Simulation summary

amorphous InGaZnO4 of low density (5.24 g/cm³), O atom (bonded to 2 In and 1 Ga at 1.89 to 2.10 Å), defect-free, quenched sample 3; r²SCAN with semicore states (remark: such values missed their lab check; a learned potential made the glass); ¹⁷O C_Q 5.40 MHz